Simulation summary

| Formula | System | Functional | Remark | Shortest bond length Si-N [Å] | Longest bond length Si-N [Å] |
|---|---|---|---|---|---|
| amorphous Si$_{3}$N$_{4}$ surface with 4.3 NH$_{2}$ and 4.3 NH groups per nm² | surface Si atom (bonded to 4 N; 3.5 Å below the adsorbate-free surface's top heavy atom) beside reacted HfBr4 (split into Br3Hf (on N) and Br (on Si)), coverage 0.86 per nm² | r2SCAN+rVV10 | one small patch, and a learned potential made the glass; the surface is metastable, as it has a lower form; other products may be lower | 1.72 | 1.77 |